Computed values

Compound & Symmetry & Functional & States at the Fermi level per eV per atom of its element (Ca 3d) & States at the Fermi level per eV per atom of its element (Au 5d) & States at the Fermi level per eV per atom of its element (Sb 5s) & States at the Fermi level per eV per atom of its element (Sb 5p) \\
\hline
Ca5Au2Sb (calcium gold antimonide) & I4/mcm, tetragonal & DFT (r2SCAN) & 0.45 & 0.031 & 0.007 & 0.11 \\